Calculated properties

σ-Ni₂P₂O₇ by r2SCAN+U → largest atomic moment 1.74 μB, magnetisation 0.00 T, lead of parallel spins over the best other order -3 meV per magnetic atom